| Compound | System | Functional | Remark | Mean ICOHP per Br-Ga bond, added Br with 1 Ga neighbors [eV] | avg. Br-Ga bond order from ICOBI, added Br on 1 Ga |
|---|---|---|---|---|---|
| rearranged clean β-Ga$_{2}$O$_{3}$(010) + 2.9 adsorbed HBr per nm² | cell area 1.37 nm² | r²SCAN+rVV10 | from a provisional projection | -6.70 | 0.95 |